Computed values

Task: estimate the HSE06 ΔSCF result for a Si atom (bonded to 2 O at 1.61 to 1.66 Å, 1 N at 1.75 Å and 1 Si at 2.45 Å; 1.4 Å from the defect's centre; 1.3 Å into the amorphous SiO2 from the interface at the Si face (0001) of 4H-SiC) at an O vacancy (charge 0; 0.9 Å into the amorphous SiO2 from the interface at the Si face (0001) of 4H-SiC) in a stack of nitrided SiO2 on the (0001) and (000-1) faces of 4H-SiC (remark: atoms' shifts narrowly missed their lab check; one small model of the interface; the frozen core made Si's shifts 12% too large in test molecules).
Answer: Si 2p core-level shift relative to the same atom in the defect-free structure -0.75 eV

Task: estimate the PBEsol ΔSCF on HSE06 geometries result for a Si atom (bonded to 3 O at 1.62 to 1.64 Å and 1 Si at 2.53 Å; 1.2 Å from the defect's centre; 3.2 Å into the amorphous SiO2 from the interface) at an O vacancy (charge 0; 2.5 Å into the amorphous SiO2 from the interface) in a stack of SiO2/Si(001) (model 2) (remark: atoms' shifts narrowly missed their lab check; one small model of the interface; the frozen core made Si's shifts 12% too large in test molecules; includes this model's interface dipole).
Answer: Si 2p core-level shift relative to the mean binding energy inside defect-free Si 3.11 eV, ΔE_init(Si 2p) relative to the mean binding energy inside the defect-free Si 1.39 eV and final-state contribution to the Si 2p core-level shift relative to the mean line inside defect-free Si 1.72 eV

Task: estimate the HSE06 ΔSCF on r2SCAN geometries result for antisite N on the O sublattice next to an O vacancy defect in sinoite (Si2N2O) (charge +1, atom: Si with 4 N at 1.61 to 1.79 Å, 1.6 Å from the defect) (remark: such values missed their lab check; the frozen core may make Si's shifts 10 to 20% too large).
Answer: Si 2p binding energy shift with respect to the pristine bulk -0.60 eV

Q: What does r2SCAN ΔSCF give for an oxygen divacancy in zircon-type HfSiO4 (charge 0, atom: Si with 2 O at 1.70 Å, 1.5 Å from the defect) (remark: such values missed their lab check; the frozen core may make Si's shifts 10 to 20% too large)?
A: The Si 2p binding energy shift with respect to the pristine bulk is -2.04 eV, the initial-state contribution to the Si 2p core-level shift relative to the perfect crystal is -0.89 eV and the ΔEB(Si 2p) due to final-state effects (vs. the pristine host) is -1.15 eV.

Task: estimate the r2SCAN ΔSCF on HSE06 geometries result for a Si atom (bonded to 4 Si at 2.36 to 2.51 Å; 4.2 Å from the defect's centre; 8.1 Å into the Si from the interface) at interstitial H (charge -1; 8.1 Å into the Si from the interface) in a stack of Si3N4 on Si(001) (remark: atoms' shifts narrowly missed their lab check; one small model of the interface; the frozen core made Si's shifts 12% too large in test molecules).
Answer: Si 2p core-level shift relative to the same atom in the defect-free structure -0.69 eV

Task: estimate the r2SCAN ΔSCF result for substitutional As next to substitutional Sb in diamond cubic Si (charge 0, atom: Si with 3 Si at 2.35 Å and 1 As at 2.36 Å, 2.4 Å from the defect) (remark: such values missed their lab check; one k-point can split like atoms by about 0.3 eV; the frozen core may make Si's shifts 10 to 20% too large).
Answer: Si 2p binding energy shift with respect to the pristine bulk 0.22 eV, initial-state contribution to the Si 2p core-level shift relative to the perfect crystal 0.32 eV and ΔEB(Si 2p) due to final-state effects (vs. the pristine host) -0.10 eV

Task: estimate the r2SCAN ΔSCF on HSE06 geometries result for a Si atom (bonded to 3 O at 1.60 to 1.62 Å and 1 N at 1.72 Å; 0.9 Å into the amorphous SiO2 from the interface) in a stack of nitrided SiO2 on Si0.75Ge0.25(110) strained to Si (remark: atoms' shifts narrowly missed their lab check; one small model of the interface; the frozen core made Si's shifts 12% too large in test molecules; includes this model's interface dipole).
Answer: Si 2p chemical shift from the average binding energy in the bulk-like region of the Si0.75Ge0.25 3.01 eV

Task: estimate the r2SCAN ΔSCF result for Zn on Si's site in zinc-blende SiGe (F-43m) (an ordered alloy, charge -2, atom: Si with 4 Ge at 2.38 to 2.41 Å, 3.9 Å from the defect) (remark: such values missed their lab check; one k-point can split like atoms by about 0.3 eV; the frozen core may make Si's shifts 10 to 20% too large).
Answer: Si 2p binding energy shift with respect to the pristine bulk -0.59 eV, initial-state contribution to the Si 2p core-level shift relative to the perfect crystal -0.58 eV and ΔEB(Si 2p) due to final-state effects (vs. the pristine host) -0.01 eV